crystal	space group	case	functional	remark	result
EuFCl	P4/nmm	-	DD-PBE0	-	magnetic moment 2.33 μB per atom
TiNbGe2As2	P4mm	-	rev-vdW-DF2	-	density of states within about 0.4 eV of the Fermi level 0.321 states/eV per atom
Ir3In2Al	P4/mmm	+1.2% equibiaxial strain in (001)	r2SCAN	-	strain normal to the (001) plane -1.383 %
MgCu5	P-62m	-	SevenNet-l3i5 (machine-learned potential)	without LO-TO splitting	highest zone-center phonon 300 cm⁻¹
KO3At	R3c	-	PBEsol	-	hole mass (harmonic mean over directions) 0.193 m_e; shear modulus (Hill average) 19.81 GPa; Young's modulus (Hill average) 52.36 GPa; elastic constant C11 88.57 GPa; elastic constant C12 43.65 GPa; elastic constant C13 24.21 GPa
Sc2O2S	P-3m1	-	MACE-MPA-0 (machine-learned potential)	without LO-TO splitting	highest zone-center phonon 449 cm⁻¹
Sr2Cu2Ag	Immm	-	PBEsol	-	lowest optical phonon at the zone centre (negative if imaginary) 80.14 cm⁻¹; electron-phonon coupling constant λ 0.328; electrons' mean free path at 300 K 8.167 nm
CaAuZn2Ge	I4mm	-	HSE12s	without LO-TO splitting	highest zone-center phonon 216 cm⁻¹